Simulation summary

Within r²SCAN, an O atom (bonded to 1 Ga and 2 Zn; to 1 In, 1 Ga and 1 Zn without the defect; 2.50 Å from the defect) at interstitial H (charge -1; as a hydroxyl; nearest metals Zn at 2.4 Å, In at 2.6 Å, In at 2.6 Å, In at 2.9 Å and Zn at 3.2 Å) in a-InGaZnO4 at a low density of 4.75 g/cm³ (remark: such values missed their lab check; a learned potential made the glass; it may ionize in a larger cell; metals trap two of the electrons, and in HSE06 such forms are almost never as stable as charge +1) is found to have a quadrupole coupling C_Q of ¹⁷O of 4.29 MHz and a field-gradient asymmetry η of 0.25.